Computed values

* Co8 Hf1 Mg3 (space group P3m1), neutral Hf-on-Co antisite (site 4 of 4), relative to the pure elements, supercell of 36 atoms: DFT-PBEsol formation energy E_f 1.09 eV
* Hf2Zr2C3O (space group R-3m), neutral C vacancy (next to 6 Hf), 32-atom cell, from the pure elements: r2SCAN+SOC (remark: doubtful: it includes the strain energy of another functional's geometry) formation energy E_f 1.72 eV
* Ba3Bi4O12 (space group Im-3), neutral O vacancy, 38-atom cell, from the pure elements: DFT (r2SCAN) (remark: doubtful: it includes the strain energy of another functional's geometry) formation energy E_f 1.33 eV
* Zn2SSe (space group Cm), neutral Se vacancy (site 1 of 4), 32-atom cell, from the pure elements: hybrid DFT (HSE06) formation energy E_f 3.64 eV
* Al1 Mo2 W1 (space group P4₂/mmc), neutral interstitial O, relative to the pure elements, supercell of 32 atoms: hybrid DFT (HSE06) (remark: doubtful: it includes the strain energy of another functional's geometry) formation energy E_f 0.51 eV
* Cu3 Pd1 (space group P6₃/mmc), neutral interstitial N, Pd-rich case, periodic cell with 24 atoms: rev-vdW-DF2 (remark: doubtful: it includes the strain energy of another functional's geometry) formation energy E_f 1.62 eV
* Al4 Co1 Rh2 (space group P4/mmm), neutral Al-on-Co antisite, relative to the pure elements, supercell of 28 atoms: hybrid DFT (HSE06) (remark: doubtful: it includes the strain energy of another functional's geometry) formation energy E_f 0.24 eV
* Re2 S1 Se7 W2 (space group P1), neutral W-on-Se antisite (site 3 of 7), relative to the pure elements, supercell of 24 atoms: PET-MAD-S 1.6 (machine-learned potential) (remark: doubtful: it includes the strain energy of another functional's geometry) formation energy E_f 4.16 eV
* Al1 In2 N8 Sc5 (space group P2/m), neutral interstitial H, relative to the pure elements, supercell of 32 atoms: hybrid DFT (HSE06) (remark: doubtful: it includes the strain energy of another functional's geometry) formation energy E_f 1.68 eV
* V5P3 (space group P63/mcm), neutral V vacancy (8-fold site), 32-atom cell, P-rich: hybrid DFT (HSE06) (remark: doubtful: it includes the strain energy of another functional's geometry) formation energy E_f 0.05 eV
* LaIrSbO6 (space group P312), neutral O vacancy, 27-atom cell, from the pure elements: DFT-PBEsol formation energy E_f 3.33 eV
* Ca2PtGe2 (space group C2/m), neutral Ge-on-Pt antisite, 30-atom cell, from the pure elements: DFT (LDA) (remark: doubtful: it includes the strain energy of another functional's geometry) formation energy E_f 1.26 eV